{"compound": "InGaZnO4 in the amorphous state", "system": "In atom (bonded to 5 O; 3.54 Å from the defect) at an O vacancy holding one H (charge -1; as H on metal; the missing O was bonded to 1 In, 1 Ga and 1 Zn; nearest metals Ga at 1.4 Å, In at 1.7 Å, Zn at 2.2 Å, Zn at 3.3 Å and In at 3.5 Å)", "method": "LAK on r2SCAN geometries", "remark": "such values missed their lab check, which had only other elements; a learned potential made the glass; metals trap two of the electrons, and in HSE06 such forms are almost never as stable as charge +1", "C_Q(¹¹⁵In) [MHz]": -185}
{"compound": "amorphous In-Ga-Zn oxide (In:Ga:Zn = 4:2:3)", "system": "In atom (bonded to 6 O; 2.79 Å from the defect) at interstitial H (charge +1; as a hydroxyl; nearest metals Zn at 2.4 Å, Zn at 2.5 Å, Ga at 2.6 Å, In at 2.7 Å and In at 2.8 Å)", "method": "LAK on r2SCAN geometries", "remark": "such values missed their lab check, which had only other elements; a learned potential made the glass", "C_Q(¹¹⁵In) [MHz]": -77}